Simulation summary

Formula, Space group, System, Theory, Remark, E_f [eV]
trigonal Mg₂Al₂Se₃Te₂, "P-3m1, #164", "neutral tellurium vacancy (V(Te)), 63-atom supercell, referenced to the pure elements", vdW-DF2, doubtful: it includes the strain energy of another functional's geometry, 2.01
orthorhombic La₄Pt₃Zn, "Pmm2, #25", "neutral platinum vacancy (V(Pt)) (site 3 of 3), 32-atom supercell, referenced to the pure elements", PET-OMat-S (machine-learned potential), -, 2.75
tetragonal K₂MgSnTe₄, "I-42m, #121", "neutral magnesium vacancy (V(Mg)), 32-atom supercell, referenced to the pure elements", DFT (r2SCAN), -, 3.91
monoclinic RbFeSe₂, "C2/c, #15", "neutral iron vacancy (V(Fe)), 32-atom supercell, referenced to the pure elements", hybrid DFT (HSE06), doubtful: it includes the strain energy of another functional's geometry, 4.13
tetragonal NbAlC, "P4/nmm, #129", "neutral niobium vacancy (V(Nb)), 48-atom supercell, referenced to the pure elements", vdW-DF3-opt2, doubtful: it includes the strain energy of another functional's geometry, 3.48
YPdAl, Pnma, "neutral N interstitial, 24-atom cell, from the pure elements", hybrid DFT (HSE06), doubtful: it includes the strain energy of another functional's geometry, -0.77
tetragonal Zr₂Ir₃PtSi₄, "P-4m2, #115", "neutral iridium-on-zirconium antisite defect (Ir(Zr)), 40-atom supercell, referenced to the pure elements", PET-OMat-S (machine-learned potential), -, 3.50
LiMnSb, P4/nmm, "neutral Sb interstitial, 24-atom cell, from the pure elements", r2SCAN+rVV10, doubtful, 1.92
V6AuSi, Pm-3, "neutral Au-on-V antisite, 32-atom cell, from the pure elements", MACE-MPA-0 (machine-learned potential), -, 0.97
orthorhombic indium arsenate, "Cmcm, #63", "neutral indium vacancy (V(In)), 36-atom supercell, referenced to the pure elements", rMS-RPBEl, doubtful: it includes the strain energy of another functional's geometry, 8.24
orthorhombic ordered Si₀.₅Sn₀.₅, "Imm2, #44", "neutral tin vacancy (V(Sn)) (site 3 of 5), 30-atom supercell, Sn-rich conditions", hybrid DFT (HSE06), doubtful: it includes the strain energy of another functional's geometry, 2.69
CsCrVCl6, P312, "neutral Cl vacancy, 27-atom cell, from the pure elements", WC, doubtful: it includes the strain energy of another functional's geometry, 2.97
tetragonal W₂Mo₅, "I4/mmm, #139", "neutral tungsten-on-molybdenum antisite defect (W(Mo)) (next to 8 Mo), 35-atom supercell, Mo-rich conditions", PET-MAD-S 1.6 (machine-learned potential), -, 0.00
triclinic TiSn₂PtSe₈, "P1, #1", "neutral titanium-on-tin antisite defect (Ti(Sn)) (site 1 of 2), 24-atom supercell, referenced to the pure elements", rVV10, -, -1.56
monoclinic RuCuZn₂, "C2/m, #12", "neutral zinc-on-copper antisite defect (Zn(Cu)), 36-atom supercell, referenced to the pure elements", hybrid DFT (HSE06), doubtful: it includes the strain energy of another functional's geometry, 0.16
LaInPo2, Amm2, "neutral In-on-La antisite, 24-atom cell, from the pure elements", PET-MAD-S 1.6 (machine-learned potential), -, 3.62